Simulation summary

According to HSE06 ΔSCF on r²SCAN geometries, an O atom (of a hydroxyl; neighbours Ga at 1.97 Å (which has 5 O), Ga at 2.14 Å (5 O), Ga at 2.16 Å (4 O); H at 1.001 Å; 1.0 Å from the defect) at interstitial H (charge -1; as a hydroxyl; nearest metals Ga at 2.6 Å, Ga at 2.6 Å, Ga at 2.8 Å, Ga at 2.8 Å and Ga at 2.9 Å) in amorphous Ga2O3 (remark: a learned potential made the glass; metals trap two of the electrons, and in HSE06 such forms are almost never as stable as charge +1; without the cell's charged background, about 0.2 eV higher per unit of positive charge) has an EB(O 1s) − ⟨EB(O 1s, defect-free film)⟩ of 0.36 eV.

According to LAK ΔSCF on r²SCAN geometries, an O atom (of a hydroxyl; neighbours Zn at 2.00 Å (which has 4 O), Zn at 2.17 Å (4 O), In at 2.33 Å (4 O); H at 0.977 Å; 0.98 Å from the defect) at interstitial H (charge -1; as a hydroxyl; nearest metals Zn at 2.4 Å, Zn at 2.5 Å, Zn at 2.6 Å, Zn at 2.6 Å and Zn at 2.7 Å) in a-In-Zn-O (cation ratio In:Zn = 1:3) (remark: a learned potential made the glass; it may ionize in a larger cell; metals trap two of the electrons, and in HSE06 such forms are almost never as stable as charge +1; without the cell's charged background, about 0.2 eV higher per unit of positive charge) has an EB(O 1s) − ⟨EB(O 1s, defect-free film)⟩ of 0.95 eV.

At the PBEsol ΔSCF on r²SCAN+rVV10 geometries level, an O atom (in Cl3H2HfO3Si; bonded to H and Hf; accepting an H bond from O; one of 2 alike) of the adsorbed product of the step Hf-O-H* + SiCl4 → Hf-O-SiCl3* + HCl (earlier: HfCl4 binds at O-H and loses Cl as HCl, then H2O replaces the grafted group's Cl with OH, releasing HCl (three times)) on α-cristobalite SiO2(101) with 4.9 single silanols per nm² (coverage 0.61 per nm²) (remark: not checked against measurements; the product may have lower forms) shows an O 1s BE shift from O with 2 bonded H neighbors in H2O vapor of -1.99 eV.

According to HSE06 ΔSCF on r²SCAN+rVV10 geometries, an O atom (bonded to C and Si; accepting an H bond from O; one of 3 alike) of intact adsorbed Si(OEt)4 on amorphous InGaZnO4 with 6.9 OH per nm² (coverage 0.86 per nm²) (remark: not checked against measurements; one small patch, and a learned potential made the glass; the surface is metastable, as it has a lower form; partly dissociated, with a bond stretched by over 18%; a bond of the surface opens) has an O 1s binding energy minus that of O attached to C and Si in gas-phase Si(OC2H5)4 of -1.44 eV.

According to r²SCAN ΔSCF, a random atom in amorphous Ga-Zn oxide (Ga:Zn = 1:2) (defect-free) (remark: not checked against measurements; a learned potential made the glass) has an O 1s BE shift vs. the defect-free film's O mean (highest of 16 sites) of 0.54 eV, a dispersion (1 s.d.) of oxygen 1s core-level shifts among 16 sites of 0.37 eV, a chemical shift of the O 1s binding energy with respect to its average in the defect-free film, averaged over the 3 O atoms bound to 2 Ga and 2 Zn of 0.22 eV, a chemical shift of the O 1s binding energy with respect to its average in the defect-free film, averaged over the 4 O atoms bound to 1 Ga and 2 Zn of -0.46 eV, a chemical shift of the O 1s binding energy with respect to its average in the defect-free film, averaged over the 5 O atoms bound to 1 Ga and 3 Zn of 0.32 eV and an average Zn 2p binding energy shift of 4 sites with respect to the Zn average in the defect-free film of 0.12 eV.

At the HSE06 ΔSCF on r²SCAN+rVV10 geometries level, an O atom (bonded to C, and to Si of the surface) of intact adsorbed EtCOOH on adsorbate-free Si(100) with buckled Si-Si dimers in a p(2×2) arrangement (coverage 0.85 per nm²) (remark: not checked against measurements) shows a core-level O 1s binding-energy shift (relative to O bonded to C in gaseous EtCOOH) of -2.02 eV.

According to PBEsol ΔSCF on r²SCAN+rVV10 geometries, an O atom (bonded to 2 H, and to Al of the surface) of intact adsorbed H2O on bare α-Al2O3(0001) (coverage 0.73 per nm²) (remark: not checked against measurements) has an O 1s BE shift from O with 2 bonded H neighbors in H2O vapor of 1.00 eV.

At the r²SCAN ΔSCF on HSE06 geometries level, an O atom (bonded to 1 H at 0.99 Å, 1 Al at 1.83 Å and 1 Ga at 1.96 Å; bonded to the added H; at the interface) at an O vacancy with added 2 H (charge +4; 0.7 Å into the amorphous InGa3Zn2O8 from the interface) in a stack of amorphous Al2O3 on an amorphous InGa3Zn2O8 substrate (remark: atoms' shifts narrowly missed their lab check; one small model of the interface; includes a wider rearrangement of the stack; the passivant doesn't stay bonded at the defect) shows an O 1s binding energy shift relative to the average inside the defect-free amorphous InGa3Zn2O8 of 2.66 eV.

At the LAK ΔSCF on r²SCAN geometries level, a random atom in a-In–Ga–Zn–O with cation ratio In:Ga:Zn = 2:1:2 (defect-free) (remark: not checked against measurements; a learned potential made the glass) shows a chemical shift of the O 1s binding energy with respect to its average in the defect-free film, averaged over the 4 O atoms bound to 2 Ga and 1 Zn of 0.19 eV, a chemical shift of the O 1s binding energy with respect to its average in the defect-free film, averaged over the 3 O atoms bound to 1 Ga and 3 Zn of 0.19 eV, a chemical shift of the O 1s binding energy with respect to its average in the defect-free film, averaged over the 5 O atoms bound to 2 In and 2 Zn of 0.00 eV, a chemical shift of the O 1s binding energy with respect to its average in the defect-free film, averaged over the 4 O atoms bound to 3 In and 1 Zn of -0.13 eV, a mean shift in O 1s core-electron binding energy (ΔCEBE) across the 4 sites whose first coordination shell is 1 In, 1 Ga and 1 Zn, measured from the O average in the defect-free film of -0.13 eV and an average Zn 2p binding energy shift of 8 sites with respect to the Zn average in the defect-free film of 0.02 eV.

At the PBEsol ΔSCF on r²SCAN geometries level, an antimony atom occupying a hafnium lattice site in hafnon (HfSiO4) (charge +1, atom: O with 1 Si at 1.66 Å, 1 Sb at 2.05 Å and 1 Hf at 2.31 Å, 2.0 Å from the defect) (remark: such values missed their lab check) shows a binding-energy shift of the O 1s photoemission peak from its position in the defect-free material of 0.77 eV.

According to HSE06 ΔSCF on r²SCAN geometries, an O atom (neighbours Ga at 1.80 Å (which has 4 O), Zn at 1.97 Å (4 O), In at 2.30 Å (6 O); 2.45 Å from the defect) at interstitial H (charge -1; as H on metal; nearest metals In at 1.8 Å, Ga at 2.4 Å, Zn at 2.6 Å, Zn at 2.7 Å and Ga at 3.3 Å) in a-In–Ga–Zn–O with cation ratio In:Ga:Zn = 1:1:4 (remark: not checked against measurements; a learned potential made the glass; usually not the lowest form at this charge; without the cell's charged background, about 0.2 eV higher per unit of positive charge) has an EB(O 1s) − ⟨EB(O 1s, defect-free film)⟩ of -0.31 eV.

At the r²SCAN ΔSCF level, N on O's site next to a vacancy of O in rutile GeO2 (space group P42/mnm) (charge -1, atom: O with 3 Ge at 1.83 to 1.91 Å, 2.5 Å from the defect) (remark: such values missed their lab check) shows a binding-energy shift of the O 1s photoemission peak from its position in the defect-free material of -0.90 eV, an O 1s BE shift due to initial-state effects, relative to the perfect lattice of -0.62 eV and a final-state term of the O 1s CLS (referenced to the defect-free bulk) of -0.28 eV.